ordered Sn0.3125Ge0.6875 [#1], neutral Sn vacancy (site 1 of 5), 48 atoms per supercell | BEEF-vdW | density of states within about 0.4 eV of the Fermi level: 0.170 states/eV per atom
ordered YHf0.5Zr0.5N2 [#10], neutral Hf on the Zr site, 64 atoms per supercell | r2SCAN+SOC (remark: doubtful) | density of states within about 0.4 eV of the Fermi level: 0.261 states/eV per atom
intermetallic ScCo4Al8 [#71], Cd at the Al position (next to 5 Al, 4 Co and 1 Sc), substitution level 1/16 | DFT-HSE06 | substitution energy: 1.40 eV
L21 AlCu2Ti, Zr at the Cu position, substitution level 1/16 | DFT-HSE06 | density of states within about 0.4 eV of the Fermi level: 0.388 states/eV per atom